Calculated properties

TiSi in Pnma, cleavage on the (100) plane, FeB-type structure, axes b < c < a, cut between atomic planes 0.96 Å apart, with Ti outermost on both sides / r2SCAN meta-GGA / density of broken bonds 33.1 per nm² / longitudinal elastic stiffness along the plane's normal 234 GPa
Si(111) with one Cl on each top Si atom, etch step (*Si)2SiCl2 + H(g) → (*Si)SiHCl2 + *Si• (H• breaking the Si-Si back bond; once the site has reacted with 1 Cl2), A = 1.15 nm² per surface cell / HSE06-D3(BJ)//r2SCAN+rVV10 with a CCSD(T) cluster correction (remark: this method missed its lab check on barriers; an adsorbed atom starts beneath the surface; includes the strain of a crowded layer; semilocal DFT tends to lower or remove radicals' barriers; the path was followed in a higher electronic state) / activation barrier (from the adsorbed state) 0.22 eV / transition-state energy (relative to the separated reactants) 0.20 eV / overall barrier (largest rise from any state to a later one) 0.22 eV
monoclinic HfO2, F–Ca defect pair (F_{i}–Ca_{Hf}), M_tot = 0 μ_B at q = -1, M_tot = 1 μ_B at q = -2 / DD-r2SCAN (remark: the same atoms are lower as another defect; a lower electronic state was found; it has rearranged away from the named sites; one charge is never the lowest (negative U); from an extrapolated curve; such barriers missed their lab check, and real ones can be far lower) / classical capture barrier from the configuration-coordinate curves (electron capture at charge -1) 0.04 eV / Marcus capture barrier (electron capture at charge -1) 0.00 eV
reaction Mo(Cp)* → Mo(cyclo[CCHCHCHCH])* + H* on Si-terminated Mo5Si3(110) / rev-vdW-DF2 (remark: this method missed its lab check) / activation barrier from the adsorbed reactant 1.45 eV
Mo in #229, Ir diffusion by exchange with a vacancy, occupying the Mo lattice site, associated with a missing Mo atom / r2SCAN meta-GGA (remark: this method missed its lab check on differences between solutes) / activation energy of diffusion with equilibrium vacancies 3.79 eV / activation energy of diffusion at a fixed vacancy concentration 0.68 eV
rhombohedral MoS2, Bi dopant on a S site, site 3a, first shell 3 × Mo at 2.40 Å on average, μi = μi(elemental) / r2SCAN+rVV10 with HSE06 band edges (remark: not converged with the cell's size; not checked against measurements) / formation energy with Fermi level in mid gap 2.23 eV / most stable charge with Fermi level in mid gap -1 e
amorphous In-Ga oxide (In:Ga = 1:2), O atom (bonded to 1 In and 2 Ga; 3.17 Å from the defect) at an O vacancy (charge +2; the missing O was bonded to 2 Ga; nearest metals Ga at 2.2 Å, Ga at 2.7 Å, Ga at 2.9 Å, In at 3.4 Å and In at 3.5 Å) / r2SCAN meta-GGA (remark: not checked against measurements; a learned potential made the glass; without the cell's charged background, about 0.2 eV higher per unit of positive charge; with the core hole its sign may differ) / initial-state O 1s binding-energy shift (relative to its element's mean in the defect-free film) 0.68 eV / initial-state O 1s binding-energy shift (relative to the same atom without the defect) 0.67 eV
gas-phase reaction Si(CH3)3(N(CH3)2) + GeH4 → SiH(CH3)3 + GeH3N(CH3)2 / CCSD(T)//ωB97X-D3(BJ) (remark: not checked against measurements) / reaction enthalpy at 298 K 55.1 kJ/mol
Cl/Si0.5Ge0.5(100)-(2×1) with two Cl per dimer, one on each atom, surface Cl atom (bonded to Al of the adsorbate; 0.4 Å below the adsorbate-free surface's top heavy atom) beside reacted AlMe2Cl (split into CH3AlCl2 (with Cl from the slab, on Cl) and CH3 (on Si)), areal coverage of 0.82 per square nanometer / r2SCAN+rVV10 (remark: one random arrangement of the alloy; other products may be lower) / bond length Cl-Al (to the adsorbate) 2.17 Å
Al3Hf in #139, suspended (001)-oriented film, 1.99 nm in thickness,, D0₂₂ structure, 9 atomic layers, Al-terminated on both faces, 300 K, current along [010] / RPBE on rescaled r2SCAN geometries (remark: not checked against measurements) / ballistic conductance per width 11.7 G₀/nm / ballistic conductance per cross-sectional area 0.449 ×10¹⁵ S/m² / ratio to the bulk's ballistic conductance per area 0.881 / ratio to the bulk's conductivity (at the same constant relaxation time) 0.668
reaction AlI3* → AlI2* + I* on Al-terminated γ-TiAl(110) precovered with 17.5 F per nm², lateral cell area: 1.37 nm² / rev-vdW-DF2 (remark: this method missed its lab check on clean surfaces' barriers; the layer has a lower arrangement that the search missed; the surface itself rearranges; the layer rearranges into a lower form than its reference; the search may have missed a lower arrangement of the layer; may include a further rebuilding of the surface; the path may rise further; any barrier to entering the layer is left out; only an estimate, as no saddle converged) / energy of the transition state relative to the gas-phase reactant -0.74 eV
In-Ga-Zn oxide (amorphous, 5:1:3 metal atomic ratio), O atom (bonded to 1 In and 2 Ga; 1.82 Å from the defect) at interstitial H (charge -1; as a hydroxyl; nearest metals Zn at 2.6 Å, In at 2.6 Å, Ga at 2.6 Å, Zn at 2.6 Å and Ga at 2.7 Å) / r2SCAN meta-GGA (remark: not checked against measurements; a learned potential made the glass; it may ionize in a larger cell; metals trap two of the electrons, and in HSE06 such forms are almost never as stable as charge +1; includes a lasting rearrangement of the glass; without the cell's charged background, about 0.2 eV higher per unit of positive charge; with the core hole its sign may differ) / initial-state O 1s binding-energy shift (relative to its element's mean in the defect-free film) 0.76 eV / initial-state O 1s binding-energy shift (relative to the same atom without the defect) 0.16 eV
amorphous In-Zn mixed oxide with a molar In-to-Zn ratio of 5:1, O atom (bonded to 4 In at 2.14 to 2.27 Å), defect-free quenched configuration #6 / HSE06 on r2SCAN geometries (remark: such values missed their lab check; a learned potential made the glass) / quadrupole coupling C_Q of ¹⁷O 0.86 MHz
amorphous Ga-Zn mixed oxide with a molar Ga-to-Zn ratio of 1:2, Zn atom (bonded to 4 O; 2.33 Å from the defect) at an O vacancy (charge +2; the missing O was bonded to 1 Ga and 3 Zn; nearest metals Zn at 2.3 Å, Zn at 2.4 Å, Zn at 2.7 Å, Ga at 3.0 Å and Ga at 3.5 Å) / LAK on r2SCAN geometries (remark: such values missed their lab check; a learned potential made the glass) / quadrupole coupling C_Q of ⁶⁷Zn -25.3 MHz
reaction Ir(MeCp)(chd)(g) + 41/3 O2(g) → Ir(s) + 12 CO2(g) + 25/6 H2(g) + 10/3 H2O(g), chd: 1,3-cyclohexadiene / CCSD(T) with measured sublimation enthalpies / reaction enthalpy at 298 K -59.00 eV
AlN(0001) slab with three F adatoms per four first-layer Al atoms, surface Al atom (bonded to 3 N, and to C of the adsorbate; 1.8 Å below the adsorbate-free surface's top heavy atom) beside intact adsorbed CO, areal coverage of 1.00 per square nanometer / r2SCAN ΔSCF on r2SCAN+rVV10 geometries (remark: its lab check passed, but had no case like this; the slab has an unscreened polarization field; the slab's own field lowers the top's lines by roughly 0.55 eV against the substrate's; a bond of the surface opens) / core-level Al 2p3/2 binding-energy shift (relative to the substrate's own line) 0.47 eV / initial-state part of the Al 2p3/2 shift (relative to the substrate's own line) 0.25 eV
one Ne atom on free-standing monolayer 1H-MoS2 with two neighbouring S vacancies in the upper face, permeation TS / r2SCAN+rVV10 (remark: bonds of the sheet break open; new bonds form within the sheet) / height above the sheet's mid-plane -1.24 Å / lateral distance from the defect's centre 0.67 Å / Bader charge of Ne -0.10 e / shortest distance from the guest Ne to the sheet's S 2.36 Å / shortest distance from the guest Ne to the sheet's Mo 2.44 Å / widening of the opening (mean in-plane move of the nearest S atoms away from the guest) 0.50 Å
amorphous In-Ga mixed oxide with a molar In-to-Ga ratio of 1:5, O atom (bonded to 3 Ga at 1.83 to 1.87 Å), defect-free quenched configuration #8 / r2SCAN meta-GGA (remark: such values missed their lab check; a learned potential made the glass) / quadrupole coupling C_Q of ¹⁷O 5.56 MHz / field-gradient asymmetry η 0.45
Bi diffusion along the Σ3 (111)[1-10] symmetric tilt grain boundary in fcc Cu / r2SCAN meta-GGA (remark: this method missed its lab check) / activation energy including any defect formation (along [1-10]) 1.41 eV / activation energy including any defect formation (along [11-2]) 1.41 eV / activation energy in the easiest direction minus the bulk's -0.05 eV / activation energy in the easiest direction minus the bulk's, plus the segregation energy -0.02 eV
the reaction CH3OH* → CH3O* + H* on Mo/Si-terminated tetragonal MoSi2(110) / r2SCAN+rVV10//rev-vdW-DF2 (remark: not checked against measurements) / reaction energy (each species adsorbed separately) -0.26 eV
second transition state in the aqueous cleavage of the Si-C bond of Si(OH)3-CH2SiH3 (a cluster model of SiC or SiCO) by HF, 6 further explicit waters, etchant at 1 mol/L, dissociative path; at this point: Si-C breaks and 2 H transfers / B3LYP-D4/C-PCM / Si-C distance (bond to the leaving group) 2.185 Å / magnitude of the imaginary frequency 624 cm-1
the gas-phase ligand exchange Rh(CH3)3F3 + Al(CH3)3 → Rh(CH3)4F2 + Al(CH3)2F / PW6B95-D3(BJ)//ωB97X-D3(BJ) (remark: not checked against measurements; a species has a lower, rearranged form) / reaction enthalpy at 298 K -180.6 kJ/mol
hexagonal La2O3 in P-3m1, Ti on La's site, charge 0, spin 1/2, about Cs symmetry, nucleus: La with 7 O at 2.34 to 2.73 Å, 3.42 Å from the atom with the most spin, mean of 2 alike / r2SCAN on HSE06 geometries / net spin on the atom (in its Voronoi cell) 0.003 electrons
low-density amorphous structure of InGaZnO4 at 5.24 grams per cubic centimetre, Ga atom (neighbours O at 1.82, 1.84, 1.84 and 1.87 Å; nearest metal Ga at 3.08 Å; 4.58 Å from the defect) at an O vacancy holding one H (charge 0; as H on metal; the missing O was bonded to 1 In, 1 Ga and 1 Zn; nearest metals In at 1.5 Å, Ga at 1.8 Å, Zn at 2.2 Å, Zn at 3.4 Å and Zn at 3.5 Å) / LAK on r2SCAN geometries (remark: not checked against measurements; a learned potential made the glass; the isotropic part lacks core polarization; this form is never the stable one in HSE06) / isotropic ⁶⁹Ga hyperfine coupling 77.6 MHz / principal ⁶⁹Ga hyperfine value (smallest in size) 73.6 MHz / principal ⁶⁹Ga hyperfine value (middle in size) 74.0 MHz / principal ⁶⁹Ga hyperfine value (largest in size) 85.1 MHz